Task: estimate the DFT (r2SCAN) result for a (001)-oriented Zr(AsO4)F surface [C2/m] (O termination above As).
Answer: displacement of surface oxygen atoms away from the middle of the slab 0.07 Å

Q: What does r²SCAN+rVV10 give for a (021)-oriented SrAl2SiS6 surface [C2/c] (Al termination above AlS4)?
A: The displacement of surface aluminum atoms away from the middle of the slab is -1.15 Å.

Q: What does DFT (r2SCAN) give for a (101)-oriented RbZn4(BO3)3 surface [P2/c] (2 O termination above Zn and B)?
A: The displacement of surface oxygen atoms away from the middle of the slab is -0.18 Å.

Q: What does r²SCAN+rVV10 give for a (010)-oriented Hg3CdSe4 surface [Pmn21] (HgCdSe2 termination above Hg2Se2)?
A: The displacement of surface selenium atoms away from the middle of the slab is 0.26 Å, the displacement of surface cadmium atoms away from the middle of the slab is -0.68 Å and the displacement of surface mercury atoms away from the middle of the slab is -0.66 Å.

Q: What does DFT (r2SCAN) give for a (010)-oriented YScAu6 surface [Pmm2] (a half layer of ScAu termination above 2 Au)?
A: The displacement of surface scandium atoms away from the middle of the slab is -0.46 Å and the displacement of surface gold atoms away from the middle of the slab is -0.11 Å.

Task: estimate the DFT (r2SCAN) result for a (001)-oriented Ba6Ga2O surface [P21/c] (a half layer of O termination above 2 Ba).
Answer: displacement of surface oxygen atoms away from the middle of the slab -0.58 Å

Q: What does DFT (r2SCAN) give for a (100)-oriented HgCdO2 surface [C2/m] (O termination above HgCd)?
A: The displacement of surface oxygen atoms away from the middle of the slab is -0.07 Å.

Q: What does r²SCAN+rVV10 give for a (010)-oriented CsUZrTe5 surface [Pmma] (a half layer of Cs termination above 2 Te)?
A: The displacement of surface cesium atoms away from the middle of the slab is -0.43 Å.

Q: What does r²SCAN+rVV10 give for a (011)-oriented La3ZnO surface [Imma] (a half layer of O termination above La)?
A: The displacement of surface oxygen atoms away from the middle of the slab is -0.44 Å.

Task: estimate the DFT (r2SCAN) result for a (011)-oriented Y6Mg5Bi surface [Immm] (a half layer of Bi termination above Y).
Answer: displacement of surface bismuth atoms away from the middle of the slab -0.33 Å

Q: What does r²SCAN+U give for the (10-1) surface of Nb9WO25 [C2] (ending in O over Nb, O (out of NbO), half a plane of O, Nb (out of NbO), O, O and O)?
A: The displacement of surface oxygen atoms away from the middle of the slab is 0.22 Å.

Q: What does DFT (r2SCAN) give for a (010)-oriented ZrTa2C surface [Cmmm] (Ta termination above ZrC)?
A: The displacement of surface tantalum atoms away from the middle of the slab is -0.10 Å.

Task: estimate the DFT (r2SCAN) result for a (110)-oriented YBiO4 surface [C2/c] (O termination above Y).
Answer: displacement of surface oxygen atoms away from the middle of the slab 0.12 Å

Task: estimate the DFT (r2SCAN) result for a (001)-oriented Zr4GeSi surface [P4/mcc] (a half layer of GeSi termination above 4 Zr).
Answer: displacement of surface germanium atoms away from the middle of the slab -0.10 Å and displacement of surface silicon atoms away from the middle of the slab -0.20 Å

Q: What does DFT (r2SCAN) give for a (10-11)-oriented Bi6ZrO12 surface [R-3] (O termination above BiO)?
A: The displacement of surface oxygen atoms away from the middle of the slab is -0.97 Å.

Task: estimate the DFT (r2SCAN) result for a (010)-oriented BaSn2O3 surface [C2/c] (2 Sn termination above 2 O).
Answer: displacement of surface tin atoms away from the middle of the slab 0.21 Å

Task: estimate the DFT (r2SCAN) result for a (10-11)-oriented Ba3Au2 surface [R-3] (BaAu termination above Ba).
Answer: displacement of surface barium atoms away from the middle of the slab -0.10 Å and displacement of surface gold atoms away from the middle of the slab -0.30 Å

Q: What does r²SCAN+rVV10 give for a (100)-oriented In2SeS2 surface [I41md] (a half layer of S termination above In)?
A: The displacement of surface sulfur atoms away from the middle of the slab is -0.54 Å.

Task: estimate the DFT (r2SCAN) result for a (10-10)-oriented Mn3Fe2Si3 surface [P63/mcm] (Si termination above Fe).
Answer: displacement of surface silicon atoms away from the middle of the slab 0.12 Å

Q: What does DFT (r2SCAN) give for the (31-2) surface of Sr3La2N4 [C2/m] (ending in La over Sr3N4)?
A: The displacement of surface lanthanum atoms away from the middle of the slab is 0.37 Å.

Task: estimate the r²SCAN+rVV10 result for a (001)-oriented Ba3Al2As4 surface [Pnma] (Ba termination above As).
Answer: displacement of surface barium atoms away from the middle of the slab -0.28 Å

Task: estimate the DFT (r2SCAN) result for a (0001)-oriented YIr3B2 surface [P6/mmm] (a half layer of YB2 termination above 3 Ir).
Answer: displacement of surface boron atoms away from the middle of the slab -0.31 Å and displacement of surface yttrium atoms away from the middle of the slab -0.04 Å

Q: What does DFT (r2SCAN) give for a (001)-oriented CsTbP4O12 surface [P21] (O (out of 3 O) termination above P, 2 O (out of 3 O) and CsO)?
A: The displacement of surface oxygen atoms away from the middle of the slab is -0.02 Å.

Q: What does DFT (r2SCAN) give for the (0001) surface of Cs3NaMo2O8 [P-3m1] (ending in half a plane of Cs over O)?
A: The displacement of surface cesium atoms away from the middle of the slab is -0.28 Å.